DFT results

| formula | space group | case | method | remark | result |
|---|---|---|---|---|---|
| monoclinic HfO2 | P21/c | N on O's site next to Ti on Hf's site, in its lowest form at each charge | hybrid DFT (HSE06) | its two charges lie on unlike sites or axes; not checked against measurements | trap level Et − Ev (+2/-1) 1.92 eV; shift per unit pressure of the (+2/-1) defect level measured from the valence band edge, ET − EV -1 meV/GPa; pressure derivative of the (+2/-1) level depth below the conduction-band minimum 1 meV/GPa |
| 4H-silicon carbide | - | Au dopant on a C site, on the 2b site with 4 Si neighbours at a mean 1.88 Å | G0W0@r2SCAN + r2SCAN relaxation energies | spin-orbit coupling matters here, and is left out; less sure for a partly filled d or f shell; the host's gap may be too narrow; not converged with the cell's size; not checked against measurements | trap level Et − Ev (+2/+1) 1.71 eV; trap level Et − Ev (+1/0) 2.37 eV |